Computed values

The band of the N-C stretch of CH3 bonded to N (mixed with the C-C stretch of CH3 bonded to C; one mode per cell) at the reacting site before the step O-Hf(NEtMe)(OH)2* + H2O → O-Hf(OH)3* + HNEtMe (earlier: Hf(NEtMe)4 binds at O-H and loses NEtMe as HNEtMe, then H2O replaces the grafted group's NEtMe with OH, releasing HNEtMe (twice)) on Q³ α-cristobalite SiO2(101) surface (4.9 SiOH nm⁻²) (1.6 nm² per periodic cell) was studied in r2SCAN+rVV10 (remark: not checked against measurements), where its out-of-plane IR intensity per cell equals 79 km/mol.

The band of the Ge-H stretch of GeH2 bonded to Ge (mixed with the antisymmetric Ge-H stretch of GeH2 bonded to two Ge; the higher in wavenumber of 2 such; one mode per cell) at the reacting site after the step Ge2H6(g) → Ge2H5* + H* (at the two atoms of one dimer (bare Si and bare Ge)) on clean Si(001)-2×1 (2.4 nm² cell) was studied in PBEsol (remark: not checked against measurements; the product may have lower forms; rough, from few k-points), where its in-plane infrared intensity Ix + Iy per cell equals 58 km/mol.